DFT results

HSE06 hybrid DFT gives a neutral S vacancy defect (next to 6 Sr) in ordered Ba$_{0.25}$Sr$_{0.75}$S (P4/mmm, No. 123) (32-atom simulation cell) a calculated widest gap near the Fermi level of 2.472 eV, a calculated gap between filled and empty levels of 0.533 eV, a net spin moment of the cell of 0.000 μB and a largest spin moment on one atom of 0.000 μB.